triclinic TlGaSn2Se6 (space group P1, #1) by r2SCAN meta-GGA => volume 31 Å³ per atom
Zr2I3Cl (space group P21/m) by r2SCAN+rVV10 => energy of formation -1.2 eV per atom
monoclinic Al3BN4 (space group Pm, #6) by r2SCAN meta-GGA => net moment 0.0 μB per atom
CaPt2Al (space group P63/mmc) by r2SCAN meta-GGA => net moment 0.0 μB per atom
hexagonal Rb2TaSbO6 (space group P-6m2, #187) by HSE06 hybrid DFT => theoretical band gap 4.3 eV
monoclinic Pr2SiO5 (space group P21/c, #14) by r2SCAN meta-GGA (remark: 4f moments left out) => net moment 0.0 μB per atom
Pr2NiCrO6 (space group P21/c) by r2SCAN+U (remark: 4f levels left out) => theoretical band gap 0.7 eV
Mo3CoB3 (space group Cmcm) by r2SCAN+rVV10 => net moment 0.0 μB per atom
Be15Al2Si2C11 (space group P3m1) by r2SCAN meta-GGA => volume 8 Å³ per atom
SrZrN2 (space group I-42d) by r2SCAN meta-GGA => volume 18 Å³ per atom
Fe(OH)2F (space group Cc) by r2SCAN meta-GGA => largest altermagnetic splitting 0.13 eV, mean altermagnetic splitting 0.034 eV, lead of the best altermagnetic order over the best other 70.1 meV per magnetic atom
Sm3PbC (space group Pm-3m) by r2SCAN meta-GGA (remark: 4f moments left out) => net moment 0.0 μB per atom
trigonal IrSeBr (space group P-3, #147) by r2SCAN+D4 => volume 22 Å³ per atom
rhombohedral RbK2RhF6 (space group R3, #146) by r2SCAN meta-GGA => energy of formation -2.6 eV per atom
orthorhombic GdBO3 (space group Pnma, #62) by r2SCAN+rVV10 => shear modulus 59 GPa, Young's modulus 155 GPa
tetragonal BaNiS2 (space group P4/nmm, #129) by HSE06 hybrid DFT => theoretical least direct gap 0.71 eV